Within rVV10, Hf₂ZrPbSe₈ (space group P3m1) is found to have a lowest zone-center optical phonon frequency (negative if imaginary) of 11.54 1/cm. Within rVV10, NbMo₂Se₂Te₄ (space group P3m1) (-3% (0001) biaxial strain) is found to have a near-Fermi-level density of states (DOS, window half-width ≈ 0.2 eV) of 0.558 states/eV per atom, an E_strain of 20.98 meV per atom and a mean in-plane normal stress in the tension-positive convention of -4.670 GPa. Within r2SCAN+D3(BJ), SnGe₂O₆ (space group P3̄1m) is found to have a lowest zone-center optical phonon frequency (negative if imaginary) of 174.9 1/cm, an average ε∞ of 4.072, a long-wavelength refractive index n∞ averaged over polarisation directions of 2.018 and a ne − no of -0.055. ScZrV₂Bi₂ (space group I4mm) was studied in r2SCAN meta-GGA, where its volume equals 20.8 A^3/atom. Within SCAN, Zn2CuAs (space group Fm-3m) is found to have a volume of 14.9 A^3/atom. Within SOGGA, TiPtZn (space group P4mm) is found to have a heat of formation of -0.61 eV per atom. Hf₆ZrTiPd₄ (space group I4mm) was studied in r2SCAN meta-GGA, where its heat of formation equals -0.50 eV per atom. Within HSE06 hybrid DFT, RbK₃Po₂ (space group P4̄m2) (remark: doubtful: it includes the strain energy of another functional's geometry) is found to have a ΔH_mix relative to K₂Po (Fm3̄m) and Rb₂Po (Fm3̄m) of 3.825 meV per atom.